Simulation summary

Compound	Method	Remark	Result
reaction 6 Al(C2H5)3(g) + 1/2 [ScCl3]2(g) → Al3Sc(s) + 3 Al(C2H5)2Cl(g) + 12 C2H4(g) + 6 H2(g)	rev-vdW-DF2	this method missed its lab check, putting depositions too far uphill	reaction free energy with each gas at 1 bar (200 °C) -0.01 eV
reaction Ni(PF3)4(g) + 1/2 Si2Cl6(g) + 3/2 H2(g) → NiSi(s) + 4 PF3(g) + 3 HCl(g)	r²SCAN+rVV10//rev-vdW-DF2	this method missed its lab check, putting depositions too far uphill	reaction free energy with each gas at 1 bar (200 °C) 0.67 eV; reaction free energy with each gas at 1 bar (300 °C) 0.04 eV; reaction free energy with each gas at 1 bar (400 °C) -0.57 eV